Calculated properties

Sc6RuSe2 (P-62m), at 3 GPa by DFT-LDA → calculated energy band gap 0.00 eV
Ti5In (Cmmm), +1.5% uniaxial strain along [010] by mBEEF → calculated energy band gap 0.00 eV
CdZnSnO4 (Pmma), -2% uniaxial strain along [001] by HSE06@PBE → calculated energy band gap 2.15 eV
NiMoF6 (R-3), +2.4% uniaxial strain along [0001], other dimensions held by M06-SX → calculated energy band gap 2.92 eV
Sr2Pt3AuSn4 (P-4m2) by MN15-L → calculated energy band gap 0.00 eV
MgCd3Zn2Se6 (P3m1) by DSH → calculated energy band gap 2.26 eV
Na3Cu3P2S8 (P1) by HSE06 hybrid DFT → calculated energy band gap 3.18 eV
RhCu2 (Cmcm), on the lattice of NiCu2 by AM05 → calculated energy band gap 0.00 eV
ScIn2SiSe2 (C2/c), at 1 GPa by DFT (PBEsol) → calculated energy band gap 0.00 eV
Ti2CoPd (P4/mmm) by HSE06 hybrid DFT → calculated energy band gap 0.00 eV
carbon dioxide (Pnma) by HSE06+D3 → calculated energy band gap 8.37 eV
cobalt(II) telluride (I4/m) by HSE06 hybrid DFT → calculated energy band gap 0.00 eV